Simulation summary

r2SCAN gives a (100)-oriented Cu3Sn surface (space group I4/mmm, no. 139) (9.6 Å thick layer) a DOS within ~0.2 eV of EF of 0.286 states/eV per atom.

HSE06 predicts that a (11-20)-oriented MgPb3S4 surface (space group R-3m, no. 166) (10.1 Å thick layer) has a calculated E_gap of 1.10 eV.

r2SCAN predicts that the neutral point defect Vac_Se (site 3 of 4) in HgZnSe2 (space group P1, no. 1) (32-atom supercell, referenced to the pure elements) has a defect formation energy of 1.79 eV.

PET-OMAD-S (machine-learned potential) predicts that a (100)-oriented Ag8In3 surface (space group C2/m, no. 12) (13.5 Å thick layer) has a surface energy σ of 1.06 J m⁻².

LDA gives a (100)-oriented RbLiCl2 surface (space group Cmcm, no. 63) (4.1 Å thick layer) an electron affinity (EA) of 2.10 eV.

r2SCAN gives U3Fe2PtGa3 (space group P3, no. 143) (remark: doubtful) a DOS within ~0.4 eV of EF of 1.105 states/eV per atom, a spin polarization ratio near the Fermi energy of 46.92 % and a maximum atom-resolved spin moment of 2.091 μ_B.

HSE06 gives the neutral point defect Vac_F (site 2 of 3) in a sheet of AuCoF6 (simulation box of 32 atoms) (remark: doubtful) an ionization potential (IP) of 8.21 eV.

r²SCAN+D3(BJ) gives the neutral point defect Vac_Pd (4-fold site) in Pd3ZnO6 (space group Cmmm, no. 65) (40-atom supercell, referenced to the pure elements) a defect formation energy of 4.00 eV.